Calculated properties

reaction TiCl4* + SiH3* → TiCl3* + SiH3Cl* on Si-terminated C49-TiSi2(021) (axes a < c < b)
functional: RPBE//rev-vdW-DF2
remark: this method puts whole depositions too far uphill; the surface itself rearranges
reaction energy with each species adsorbed separately: 0.68 eV

the reaction RuO(tmm)* → RuO* + tmm* on Ru(10-11), tmm: trimethylenemethane
functional: r2SCAN+rVV10//rev-vdW-DF2
remark: this method puts whole depositions too far uphill
reaction energy with each species adsorbed separately: 0.10 eV

amorphous Al2O3 with 7.2 OH/nm², reaction OH* + PhPO3H2 → C6H6O3P* + H2O (PhPO3H2 = phenylphosphonic acid), supercell area of 1.11 nm²
functional: optB88-vdW//r2SCAN+rVV10
remark: not checked against measurements; one patch of a glass that a learned potential made; the slab has a lower form
ΔE_rxn (separated reactants → adsorbed products): -2.33 eV
reaction energy including product desorption, relative to the separated reactants: -1.26 eV
desorption energy of the gaseous by-product: 1.07 eV

elementary step CH3C(C)CH3* → CH3C(C)CH2* + H* at the Al/Ni-terminated (110) surface of NiAl
functional: RPBE//rev-vdW-DF2
remark: not checked against measurements
reaction energy with each species adsorbed separately: 0.68 eV

reaction ZrCp2* → Zr(Cp)* + (Cp)* on Si-terminated ZrSi2(021) (axes c < a < b)
functional: rev-vdW-DF2
remark: this method puts whole depositions too far uphill
reaction energy with each species adsorbed separately: -0.21 eV

dissociation of adsorbed AlH2(N(CH3)3) into adsorbed AlH(N(CH3)3) and an adsorbed H atom on the (111) surface of Rh
functional: rev-vdW-DF2
remark: this method puts whole depositions too far uphill
reaction energy with each species adsorbed separately: -0.07 eV

clean Mo(110) surface, reaction MoCl5 → MoCl4* + Cl* at a full inhibitor layer of bis(dimethylamino)dimethylsilane (bound by SiMe2(NMe2)2 → SiC6H17N2* + ½ H2; 2.0 per nm²), less one molecule per cell,, supercell area of 1.54 nm²
functional: optB88-vdW//r2SCAN+rVV10
remark: not checked against measurements; other bonds change too
ΔE_rxn (separated reactants → adsorbed products): -6.66 eV

clean Si(001)-2×1, reaction SiCl2(g) → SiCl2* (addition to dangling bonds; the Si atom bridges the two sites) at neighbouring atoms of two dimers in one row (bare Si and bare Si), 2.36 nm² cell
functional: HSE06-D3(BJ)//r2SCAN+rVV10
remark: not checked against measurements; a state with two lone dangling bonds may have a lower, spin-polarized form
energy of the product relative to the separated reactants: -2.81 eV

clean Cu(111) surface, reaction C8H17S* → C8H17* + S* at a full inhibitor layer of 1-octanethiol (bound by OctSH → C8H17S* + ½ H2; 6.1 per nm²), supercell area of 1.48 nm²
functional: rev-vdW-DF2//r2SCAN+rVV10
remark: r2SCAN+rVV10 missed its lab check on layers' densities and losses; the products may lie far above their lowest places
E_rxn, adsorbed final state: 1.32 eV

the reaction SiFI3* → SiFI2* + I* on Si-terminated Mo3Si(110)
functional: rev-vdW-DF2
remark: not checked against measurements
reaction energy with each species adsorbed separately: -0.54 eV

amorphous SiO2 with 4.1 OH per nm², reaction O-H* + (O)2Zr(NMe2)2* → (O)3Zr(NMe2)* + HNMe2 (later ligand exchange; following O-H* + Zr(NMe2)4 → O-Zr(NMe2)3* + HNMe2 and then O-H* + O-Zr(NMe2)3* → (O)2Zr(NMe2)2* + HNMe2; the grafted Zr is bonded to two O of the surface), 1.45 nm² cell
functional: HSE06-D3(BJ)//r2SCAN+rVV10
remark: not checked against measurements; one patch of a glass that a learned potential made
energy of reaction to the separated products, best of the sites examined: 0.20 eV

formation of Mo(NH2)I* and I* from Mo(NH2)I2* on the Mo/N-terminated β-Mo2N(001) slab
functional: RPBE//rev-vdW-DF2
remark: this method puts whole depositions too far uphill; the program warned about an electronic state
reaction energy with each species adsorbed separately: -0.55 eV

Ni(CO)3(ads) → Ni(CO)2(ads) + CO(ads) on NiSi(010) (Ni–Si termination, axis order b < a < c)
functional: r2SCAN+rVV10//rev-vdW-DF2
remark: this method puts whole depositions too far uphill
reaction energy with each species adsorbed separately: -0.36 eV

the reaction Al(CH3)ClI* → AlClI* + CH3* on Al-terminated Al3Ti(110)
functional: RPBE//rev-vdW-DF2
remark: this method puts whole depositions too far uphill
reaction energy with each species adsorbed separately: 0.21 eV

amorphous GeS2, reaction S-S + HF → S-F + H-S of one molecule with one S-S bond, at one 2.02 Å bond picked for a low product and as typical, with the attacked S bonded to 1 S and 1 Ge, and the leaving S to 1 S and 1 Ge at an angle of 105° to the bond
functional: r2SCAN+rVV10
remark: this method missed its lab check on reaction energies; a learned potential made the glass
energy of reaction from the separated gas molecule and glass, negative when energetically favored: 0.85 eV

bare (100) face of TiN, reaction APTES → C9H22NO3Si* + H* (by C-H scission, with the H going to the surface's N; APTES = (3-aminopropyl)triethoxysilane), supercell area of 1.16 nm²
functional: rev-vdW-DF2//r2SCAN+rVV10
remark: not checked against measurements
ΔE_rxn (separated reactants → adsorbed products): -1.52 eV